{"formula": "InCdPS", "sg": "R3m, no. 160", "xc": "r2SCAN+rVV10", "shear elastic modulus [GPa]": 25, "Young's modulus [GPa]": 67}
{"formula": "orthorhombic ZnGeN2", "sg": "Pna21, no. 33", "xc": "HSE06", "heat of formation [eV/atom]": -0.26}